Calculated properties

| formula | space group | method | result |
|---|---|---|---|
| WMn3Ni12 | P4/mmm | r²SCAN | D_calc 9.65 g/cm^3; formation energy ΔE_cp relative to the most competing phases 14 meV/atom; crystal binding energy relative to isolated atoms 4.75 eV/atom; D(E_F) 0.56 per eV per atom |
| FeVTe2 | P-3m1 | r²SCAN | D_calc 6.68 g/cm^3; formation energy ΔE_cp relative to the most competing phases 135 meV/atom; crystal binding energy relative to isolated atoms 3.74 eV/atom; D(E_F) 0.11 per eV per atom |
| Sr2ZnN2 | I4/mmm | r2SCAN+rVV10 | D_calc 4.75 g/cm^3; formation energy ΔE_cp relative to the most competing phases -144 meV/atom; crystal binding energy relative to isolated atoms 3.79 eV/atom |
| Bi2AsS | R-3m | r2SCAN+rVV10 | D_calc 8.45 g/cm^3; formation energy ΔE_cp relative to the most competing phases 130 meV/atom; crystal binding energy relative to isolated atoms 2.89 eV/atom; D(E_F) 0.46 per eV per atom |